Gd5Sn3 (P63/mcm) / r2SCAN meta-GGA / net magnetic moment μ: 4.76 Bohr magnetons per atom
Ni2RbSe2 (I4/mmm) / r²SCAN+rVV10 / net magnetic moment μ: 0.48 Bohr magnetons per atom